Computed values

crystal  space group  system  theory  remark  result  observed
NaCaIrH₆  #129  -  PBEsol  -  total (electronic + ionic) dielectric constant 8.6  -
Ru₆In₅Sn  #65  +1% biaxial strain in the (001) plane  r²SCAN  -  density of states N(E) averaged over approximately E_F ± 0.4 eV 0.935 states/eV per atom; elastic strain energy 2.626 meV per atom; mean in-plane normal stress in the tension-positive convention 2.645 GPa  -
In6WO12  R-3  -  DD-RSH-CAM  -  theoretical direct band gap 4.529 eV  -
Nb2RuIrO8  Imm2  +1% biaxial strain in the (001) plane  LDA  -  average volume per atom 11.0 Å^3/atom  -
Ti₄AlGa  #65  on the lattice of V4AlGa  PBEsol  -  density of states N(E) averaged over approximately E_F ± 0.2 eV 1.017 states/eV per atom  -
Sr₃Fe₂O₄Br₂  #139  on the lattice of Sr3Fe2O4Cl2  r2SCAN+rVV10  -  net magnetic moment μ 0.68 Bohr magnetons per atom  -
Rh₈FeCo  #65  -  PBEsol  -  ΔH_f 0.01 eV atom⁻¹  -
FePdSe₄  #12  spins parallel  HSE06  -  theoretical bandgap energy 0.00 eV  -
γ-Si₃N₄  -  +1.5% biaxial strain in the (111) plane  DD-RSH-CAM  -  theoretical bandgap energy 5.06 eV  unstrained Si3N4 (c (cubic), Fd-3m): band gap = 4.8 eV
TiPd2Ag4  C2/m  -1% uniaxial strain along [010]  r²SCAN  -  average volume per atom 16.3 Å^3/atom  -
CsRbHgTe  P4222  -  HSE06  -  theoretical bandgap energy 2.52 eV  -
Bi2Te3-type In₂Te₃  -  +6.75% shear strain between [1-100] and [11-20]  r2SCAN+D3(BJ)  -  average nearest-neighbor distance 2.890 Å; shortest center-to-vertex distance in the Te coordination polyhedron 2.848 Å; maximum first-shell Te–neighbour separation r_max 3.247 Å  -
ZrCdAl2  P4/mmm  on the lattice of ZrGaAl2  HSEsol+SOC  -  density of states N(E) averaged over approximately E_F ± 0.2 eV 0.204 states/eV per atom; Fermi velocity averaged over the Fermi surface 9.737 10⁵ m/s; Voigt–Reuss–Hill shear modulus 94.53 GPa; VRH-averaged elastic modulus E 234.2 GPa; elastic tensor component C11 270.3 GPa; elastic tensor component C12 118.6 GPa  -
ZrTiSe₂S₂  #10  -0.75% biaxial strain in the (100) plane  rev-vdW-DF2  -  theoretical bandgap energy 0.00 eV  -
MoNb₃CrN₅  #44  -  r²SCAN  -  net magnetic moment μ 0.28 Bohr magnetons per atom  -
Pd₈SeS  #81  -0.8% uniaxial strain along [100]  PBEsol  -  average volume per atom 14.9 Å^3/atom  -
Au₅In  #10  -  r²SCAN  -  density of states N(E) averaged over approximately E_F ± 0.2 eV 0.285 states/eV per atom; ΔE relative to R32 3.33 meV per atom  -
Sr₄SbPBr₂  #11  -  HSE06  -  average volume per atom 35.0 Å^3/atom  -
CoNi₂Sn₃  #164  -  HSE06  doubtful: it relaxed to a cell whose proportions differ from the given one's by over 8%  lowest zone-centre optic mode frequency (negative when imaginary) 71.78 1/cm  -
Hg₂SSe  #156  -  PET-MAD-S 1.6 (machine-learned potential)  -  lowest zone-centre optic mode frequency (negative when imaginary) 24.05 1/cm  -
MnBi₂O₆  #162  on the lattice of MgBi2O6  PBEsol+U  -  net magnetic moment μ 0.38 Bohr magnetons per atom  -
In₃Al₂PSb₄  #5  -  r2SCAN+D3(BJ)  doubtful: it includes the strain energy of another functional's geometry  ΔH_f -0.27 eV atom⁻¹  -
RbPbBi  #186  -  HSE06  -  theoretical bandgap energy 0.43 eV  -
Mo₂IrCo₅  #38  +2.25% shear strain between [010] and [100]  PBEsol  doubtful: two programs disagree under PBEsol  optical constant n at 589 nm 4.646; k at 589 nm 4.766; k at 193 nm 2.090  -
Ti₄VGe₃  #140  -2.4% uniaxial strain along [110]  PBEsol  -  theoretical bandgap energy 0.00 eV  -
YGa₂  #191  -  PBEsol  -  mass per unit volume 6.254 g/cm3; average nearest-neighbor distance 2.648 Å; a-axis length 4.161 Å; cell length c 4.044 Å; average nearest-neighbor distance at the 12-coordinate Y site 3.140 Å  a = 4.217, c = 4.111 Å (AlB2 type)
NiAl2Se4  C2/m  -  SevenNet-l3i5 (machine-learned potential)  not the ground state  ΔH_f -0.61 eV atom⁻¹  -
Pt₅Al  #65  -  PBEsol  doubtful: the average over energy may be far from the value at the Fermi level itself, and can even change the other way  density of states N(E) averaged over approximately E_F ± 0.2 eV 0.817 states/eV per atom  -
MoNi7  P-6m2  +1% biaxial strain in the (0001) plane  EAM (force field)  -  average volume per atom 11.7 Å^3/atom  -
Cs2ZnI4  P21/m  on the lattice of Cs2CdI4  PBEsol  -  Voigt–Reuss–Hill shear modulus 2.92 GPa; VRH-averaged elastic modulus E 7.35 GPa; polycrystalline Poisson's ratio ν (Hill average) 0.262; longitudinal wave speed c_L in a polycrystal 1.468 km s⁻¹; isotropic aggregate V_S 0.834 km s⁻¹  -
CrRh₂  #8  -  HSE06  -  average volume per atom 12.7 Å^3/atom  -
hexagonal Mn₅Ge₃  -  +2.4% biaxial strain in the (0001) plane  r²SCAN  -  net magnetic moment μ 1.88 Bohr magnetons per atom  unstrained Mn5Ge3 (D8_8, P63/mcm): saturation moment per atom = 1.56 μB (0 K)